Calculated properties

When YNiZn4 (space group P-6m2, #187) is calculated with r2SCAN, the states at the Fermi level is 0.51 per eV per atom.